r2SCAN ΔSCF on r2SCAN+rVV10 geometries gives an F atom (in F5W; bonded to W; accepting an H bond from O; one of 4 alike) of the adsorbed product of the step O-H* + WF6 → O-WF5* + HF on Ge(100)(2×1) with 0.5 ML OH and 0.5 ML H paired on each dimer, with OH confined to one side of the row (adsorbate coverage of 0.78 per nm²) (remark: not checked against measurements; the product may have lower forms) an initial-state contribution to the F 1s core-level shift relative to F bonded to W in gas-phase WF6 of -1.32 eV.